crystal  symmetry  functional  result
Nb3VNi4  I4mm  r²SCAN  density 8.514 g/cm3; ⟨d_NN⟩ 2.533 Å; a-axis length 4.397 Å; cell length c 11.39 Å; average distance from Nb to its 14 nearest neighbors 2.838 Å; average distance from V to its 14 nearest neighbors 2.819 Å
YH2S2Cl  P2_1/m  r²SCAN  density 2.773 g/cm3; ⟨d_NN⟩ 1.820 Å; a-axis length 7.551 Å; lattice parameter b 3.885 Å; cell length c 8.008 Å; angle β between the conventional lattice vectors a and c 103.9 deg
SrCuAgGeS3Se  P1  PBEsol  density 4.964 g/cm3; ⟨d_NN⟩ 2.385 Å; a-axis length 6.046 Å; lattice parameter b 6.067 Å; cell length c 6.072 Å; average distance from Ag to its 5 nearest neighbors 2.728 Å
ordered Hg0.5Zn0.5Se  I-42d  PBEsol  density 6.948 g/cm3; ⟨d_NN⟩ 2.496 Å; a-axis length 5.898 Å; cell length c 11.65 Å; mean bond length between the Hg site and its 4 nearest neighbours 2.651 Å
HfSn3Zr4O2  Fmmm  r²SCAN  density 7.896 g/cm3; ⟨d_NN⟩ 2.418 Å; a-axis length 8.559 Å; lattice parameter b 8.798 Å; cell length c 10.41 Å; mean bond length between the O site and its 6 nearest neighbours 2.316 Å
InGa5P6  P-4m2  r²SCAN  density 4.256 g/cm3; ⟨d_NN⟩ 2.381 Å; a-axis length 3.902 Å; cell length c 16.64 Å; mean bond length between the P site and its 4 nearest neighbours 2.395 Å
TaVCSe2  P3m1  r2SCAN+D3(BJ)  density 8.362 g/cm3; ⟨d_NN⟩ 2.310 Å; a-axis length 3.225 Å; cell length c 8.859 Å; mean bond length between the V site and its 3 nearest neighbours 2.126 Å
ordered Zr0.5Hf0.5NiGe2  P4mm  r²SCAN  density 8.808 g/cm3; ⟨d_NN⟩ 2.557 Å; a-axis length 3.795 Å; cell length c 8.868 Å; mean bond length between the Hf site and its 12 nearest neighbours 2.868 Å
RbBaSb  F-43m  r²SCAN  density 3.856 g/cm3; ⟨d_NN⟩ 3.639 Å; a-axis length 8.404 Å; mean bond length between the Sb site and its 8 nearest neighbours 3.639 Å
ordered Mg0.5Zn1.5Ni  P6/mmm  r²SCAN  density 6.637 g/cm3; ⟨d_NN⟩ 2.522 Å; a-axis length 4.939 Å; cell length c 4.000 Å; mean bond length between the Ni site and its 6 nearest neighbours 2.456 Å
PbP  R3m  r2SCAN+rVV10  density 7.050 g/cm3; ⟨d_NN⟩ 2.647 Å; a-axis length 4.075 Å; mean bond length between the Pb site and its 4 nearest neighbours 2.751 Å
KLi4CuO2Se  P4/mmm  HSE06  density 2.686 g/cm3; ⟨d_NN⟩ 2.145 Å; a-axis length 4.144 Å; cell length c 8.691 Å; mean bond length between the Li site and its 2 nearest neighbours 2.106 Å
Al3Au4Sn  Im-3m  r²SCAN  density 11.48 g/cm3; ⟨d_NN⟩ 2.852 Å; a-axis length 6.587 Å; mean bond length between the Al site and its 8 nearest neighbours 2.852 Å
WRu4Al3  Pmmm  r²SCAN  density 10.10 g/cm3; ⟨d_NN⟩ 2.581 Å; a-axis length 3.038 Å; lattice parameter b 4.287 Å; cell length c 8.445 Å; mean bond length between the W site and its 8 nearest neighbours 2.601 Å
Mo2RhNi  Pmmm  r²SCAN  density 10.64 g/cm3; ⟨d_NN⟩ 2.620 Å; a-axis length 2.688 Å; lattice parameter b 3.867 Å; cell length c 5.307 Å; mean bond length between the Rh site and its 12 nearest neighbours 2.703 Å
CaMg5N4  C2  r²SCAN  density 2.801 g/cm3; ⟨d_NN⟩ 2.110 Å; a-axis length 9.475 Å; lattice parameter b 5.587 Å; cell length c 6.019 Å; angle β between the conventional lattice vectors a and c 125.9 deg
RbYRuH6  F-43m  r²SCAN  density 4.487 g/cm3; ⟨d_NN⟩ 1.922 Å; a-axis length 7.469 Å; mean bond length between the Rb site and its 12 nearest neighbours 2.645 Å
VCrNi8  P4/m  r²SCAN  density 8.941 g/cm3; ⟨d_NN⟩ 2.451 Å; a-axis length 5.554 Å; cell length c 3.446 Å; mean bond length between the V site and its 12 nearest neighbours 2.476 Å
ordered Mg0.5Cd0.25Hg0.25Se  I-4  HSE06  density 5.071 g/cm3; ⟨d_NN⟩ 2.599 Å; a-axis length 6.044 Å; cell length c 12.14 Å; average distance from Hg to its 4 nearest neighbors 2.676 Å; average distance from Cd to its 4 nearest neighbors 2.658 Å
KZnAuSe2  Cmme  r²SCAN  density 5.665 g/cm3; ⟨d_NN⟩ 2.674 Å; a-axis length 6.104 Å; lattice parameter b 13.38 Å; cell length c 6.595 Å; average distance from Zn to its 4 nearest neighbors 2.493 Å
ordered K0.5Rb0.5ClF  Cmcm  HSE06  density 2.648 g/cm3; ⟨d_NN⟩ 2.404 Å; a-axis length 5.544 Å; lattice parameter b 19.02 Å; cell length c 5.553 Å; average distance from Rb to its 5 nearest neighbors 2.793 Å
NbNi2  Immm  r²SCAN  density 9.059 g/cm3; ⟨d_NN⟩ 2.572 Å; a-axis length 2.808 Å; lattice parameter b 3.485 Å; cell length c 7.879 Å; mean bond length between the Ni site and its 12 nearest neighbours 2.633 Å
CaIr2SiSn  I4mm  r²SCAN  density 9.969 g/cm3; ⟨d_NN⟩ 2.578 Å; a-axis length 4.198 Å; cell length c 10.80 Å; mean bond length between the Sn site and its 5 nearest neighbours 2.657 Å
ordered Mg0.4Hg0.6O  I4/mmm  r²SCAN  density 9.415 g/cm3; ⟨d_NN⟩ 2.232 Å; a-axis length 3.290 Å; cell length c 23.80 Å; mean bond length between the Hg site and its 6 nearest neighbours 2.393 Å